DFT results

| compound | symmetry | theory | result |
|---|---|---|---|
| Ca3Ag3Au | No. 148 | r²SCAN | interband ε2 (3 eV) 3.5; interband ε2 (5 eV) 3.5 |
| CaY2Ni4In2 | No. 12 | r²SCAN | interband ε2 (0.5 eV) 82; interband ε2 (0.75 eV) 52; interband ε2 (1 eV) 32; interband ε2 (1.25 eV) 22; interband ε2 (1.5 eV) 18; interband ε2 (2 eV) 15 |
| Mg2Pd6Cu | No. 136 | r²SCAN | interband ε2 (3 eV) 11; interband ε2 (5 eV) 5.8 |
| HfTaW | Imma | r²SCAN | interband ε2 (3 eV) 21; interband ε2 (5 eV) 9.9 |